DFT results

PmScSiO5 in P-1
functional: r2SCAN
density: 4.95 g/cm³
energy above competing phases: 96 meV/atom

AuInO2 in R-3m
functional: r2SCAN
density: 9.68 g/cm³
energy above competing phases: 26 meV/atom
cohesive energy: 4.05 eV/atom

Nd3Tb3CrBiTe in P-6, nonmagnetic calculation
functional: r2SCAN
density: 8.16 g/cm³
states at Fermi level: 0.793 per eV per atom

Pa2GeTe in R-3m
functional: r2SCAN+rVV10
density: 10.37 g/cm³
energy above competing phases: 66 meV/atom
cohesive energy: 5.74 eV/atom
states at Fermi level: 0.98 per eV per atom

DyFeO3 orthoferrite
functional: r2SCAN
density: 7.92 g/cm³
energy above competing phases: -6 meV/atom
experiment: density = 7.84 g/cm³ (orthorhombic perovskite)

CoVWN4 in Imm2
functional: r2SCAN
density: 7.74 g/cm³
energy above competing phases: 127 meV/atom
cohesive energy: 5.68 eV/atom

LuOs2Sn in Fm-3m
functional: r2SCAN
density: 16.11 g/cm³
cohesive energy: 5.96 eV/atom
states at Fermi level: 0.984 per eV per atom

NiPd3Cu2 in P4/mmm
functional: PBEsol
density: 10.84 g/cm³
energy above competing phases: 27 meV/atom
states at Fermi level: 1.05 per eV per atom

Ti2Se5 in P2_1/m
functional: r2SCAN+rVV10
density: 5.27 g/cm³
energy above competing phases: 7 meV/atom
cohesive energy: 4.45 eV/atom

Ga(CO3)F in P2_1/c
functional: r2SCAN+rVV10
density: 4.12 g/cm³
energy above competing phases: 3 meV/atom
cohesive energy: 5.30 eV/atom

Zn3HfS5 in Pnma
functional: r2SCAN+rVV10
density: 4.91 g/cm³
energy above competing phases: 24 meV/atom
cohesive energy: 4.24 eV/atom

YTi3Mo2Fe12 in P-62m
functional: r2SCAN
density: 7.34 g/cm³
energy above competing phases: 106 meV/atom
cohesive energy: 4.75 eV/atom
states at Fermi level: 0.63 per eV per atom

BiScIrO6 in P21212
functional: r2SCAN+rVV10
density: 7.87 g/cm³
energy above competing phases: 8 meV/atom
cohesive energy: 5.31 eV/atom
states at Fermi level: 0.05 per eV per atom

SnMoN2 in P6_3/mmc
functional: r2SCAN+rVV10
density: 7.95 g/cm³
energy above competing phases: 52 meV/atom
cohesive energy: 5.09 eV/atom
states at Fermi level: 0.19 per eV per atom

Zn2In2S5 in P21/c, no spin
functional: r2SCAN+rVV10
density: 4.36 g/cm³
cohesive energy: 3.53 eV/atom

AgGa4P3Se2 in P-4m2
functional: r2SCAN+rVV10
density: 4.86 g/cm³
energy above competing phases: 15 meV/atom
cohesive energy: 3.63 eV/atom

HgSn2As2 in P-3m1
functional: r2SCAN+rVV10
density: 6.65 g/cm³
energy above competing phases: 89 meV/atom
cohesive energy: 2.75 eV/atom
states at Fermi level: 0.22 per eV per atom

MnFe3PdB4 in P4_2mc
functional: r2SCAN
density: 7.56 g/cm³
energy above competing phases: 67 meV/atom
cohesive energy: 5.38 eV/atom
states at Fermi level: 0.41 per eV per atom

Sc2RhSi2 in C2/m
functional: r2SCAN
density: 4.86 g/cm³
energy above competing phases: 18 meV/atom
cohesive energy: 5.60 eV/atom
states at Fermi level: 0.50 per eV per atom

Mg3NTe2 in I4/mmm
functional: r2SCAN+rVV10
density: 4.55 g/cm³
energy above competing phases: 324 meV/atom
cohesive energy: 3.17 eV/atom
states at Fermi level: 0.05 per eV per atom

SrW5Si3 in Pmma
functional: r2SCAN
density: 11.29 g/cm³
states at Fermi level: 0.32 per eV per atom

CuGa2Si2N5 in C2
functional: r2SCAN
density: 5.28 g/cm³
cohesive energy: 5.05 eV/atom

Ca3Ti3Cu5 in Pmmn, nonmagnetic calculation
functional: r2SCAN
density: 4.49 g/cm³
cohesive energy: 3.69 eV/atom
states at Fermi level: 0.623 per eV per atom

SrScO in P2/m, nonmagnetic calculation
functional: r2SCAN
density: 3.08 g/cm³
cohesive energy: 4.97 eV/atom
states at Fermi level: 0.688 per eV per atom